{"compound": "Ge on Si's site near the interface of SiO2 on the polar faces of 4H-SiC", "system": "1.4 Å into the 4H-SiC from interface 2, the C face, (000-1), of 4H-SiC against SiO2, at a site bonded to 4 C", "method": "HSE06", "remark": "one site in one model; shallow levels aren't counted", "lowest-energy charge state throughout the 4H-SiC gap [e]": 0.00}